r²SCAN+D3(BJ)-ATM gives Ba2Zn3CdO6 (C2, no. 5) a highest zone-centre vibration of the computed cell of 597.6 cm⁻¹ and an energy of mixing from BaZn2O3 and BaCd2O3 in the Immm structure of 18.57 meV/atom.
PBEsol gives MoAsP (Pmn21) a highest zone-centre vibration of the computed cell of 455.2 cm⁻¹ and an energy of mixing from MoAs2 and MoP2 in the P-6m2 structure of 9.821 meV/atom.
rVV10 gives HfH2S2 (C2/m, no. 12) (remark: doubtful: the cell may not be fully relaxed) a highest zone-centre vibration of the computed cell of 4280 cm⁻¹.
HSE06 gives Mg6SO3Se2 (P1, no. 1) a highest zone-centre vibration of the computed cell of 552.0 cm⁻¹ and an energy of mixing from Mg3S2Se and Mg3O2Se in the Cc structure of 43.47 meV/atom.
r2SCAN predicts that ZrSnO4 (Cmmm) has a highest zone-centre vibration of the computed cell of 764.9 cm⁻¹.
EAM (force field) gives CuAl2-type Zr2Ni a highest zone-centre vibration of the computed cell of 262.8 cm⁻¹.
HSE06 predicts that CuAlW2O8 (C2/c, no. 15) has a highest zone-centre vibration of the computed cell of 938.1 cm⁻¹.
r2SCAN predicts that PbCu2O2 (I41/amd) has a highest zone-centre vibration of the computed cell of 605.5 cm⁻¹.
r2SCAN predicts that CsRb2Ir3S6 (Cm, no. 8) has a highest zone-centre vibration of the computed cell of 364.4 cm⁻¹ and an energy of mixing from CsIrS2 and RbIrS2 in the R3m structure of 3.735 meV/atom.
r2SCAN predicts that HfZr2Co3Zn3In3 (Imm2, no. 44) has a highest zone-centre vibration of the computed cell of 231.4 cm⁻¹ and an energy of mixing from ZrCoZnIn and HfCoZnIn in the F-43m structure of -0.406 meV/atom.
rVV10 gives H2InBr5 (P1, no. 1) a highest zone-centre vibration of the computed cell of 2219 cm⁻¹.
LDA predicts that pyrite-type GeO2 has a highest zone-centre vibration of the computed cell of 706.9 cm⁻¹.
SevenNet-0+D3(BJ) (machine-learned potential) gives Cs2ThCl4I2 (C2/m) a highest zone-centre vibration of the computed cell of 283.5 cm⁻¹.
PET-OMat-S (machine-learned potential) gives Rb2Ga2Br5Cl (P1, no. 1) a highest zone-centre vibration of the computed cell of 316.6 cm⁻¹ and an energy of mixing from RbGaCl3 and RbGaBr3 in the C2/m structure of -0.181 meV/atom.
r2SCAN predicts that MgCd2HgTe4 (P-42m, no. 111) has a highest zone-centre vibration of the computed cell of 245.8 cm⁻¹ and an energy of mixing from MgCd3Te4 and MgHg3Te4 in the P-43m structure of 1.600 meV/atom.
PET-OMat-S (machine-learned potential) predicts that Pd2Ge (P4/nmm, no. 129) has a highest zone-centre vibration of the computed cell of 265.6 cm⁻¹.